DFT results

Crystal & Case & Functional & Remark & Result \\
\hline
H_i near the a-La2O3/a-SiO2 interface & 2.4 Å inside a-SiO2 from interface 1, coordinated by 1 O (q = +1) or 1 Si (q = -1) & HSE06 & one site in one model; includes a wider rearrangement of the stack; not converged with the cell's size; this method missed its lab check & transition level above valence band of amorphous La2O3 (+1/-1) 2.68 eV; transition level below conduction band of amorphous La2O3 (+1/-1) 2.04 eV; transition level above valence band of amorphous SiO2 (+1/-1) 4.71 eV; transition level below conduction band of amorphous SiO2 (+1/-1) 2.76 eV \\
an O vacancy with added N near the interface of amorphous La2O3 on amorphous HfO2 & 0.5 Å into the amorphous HfO2 from interface 1 & HSE06 & one site in one model; includes a wider rearrangement of the stack; this method missed its lab check & transition level above valence band of amorphous La2O3 (+5/+4) 1.26 eV; transition level above valence band of amorphous La2O3 (+4/+3) 1.76 eV; transition level above valence band of amorphous La2O3 (+4/-1) 1.79 eV; transition level above valence band of amorphous La2O3 (+3/+1) 1.79 eV; transition level above valence band of amorphous La2O3 (+1/-1) 1.80 eV \\